VRhAl2 (P4/mmm) by r2SCAN → main component V_zz of the EFG tensor at Al -0.44 ×10²¹ V/m², (V_xx − V_yy)/V_zz at the Al site 0.00, magnitude of C_Q(Al) 1.57 MHz, highest Al NQR frequency 0.471 MHz
SnAg6Mg5 (Cmmm) by r2SCAN → main component V_zz of the EFG tensor at Sn 1.85 ×10²¹ V/m², (V_xx − V_yy)/V_zz at the Sn site 0.69